## SrZnIn3 (I4mm)
DFT-r2SCAN results
real part of the dielectric constant at a wavelength of 633 nm: -3.5
imaginary part of the dielectric function at 633 nm: 24

## orthorhombic CaAg₂Ge (#36)
DFT-r2SCAN results
g(E_F): 0.34 per eV per atom

## orthorhombic Sc₅SbS₄ (#71)
DFT-r2SCAN results
interband contribution to ε_2 at 3 eV: 5.3
interband contribution to ε_2 at 5 eV: 5.9

## hexagonal La₂Au₃As₃ (#193)
r2SCAN+rVV10 results
calculated energy gap: 0.00 eV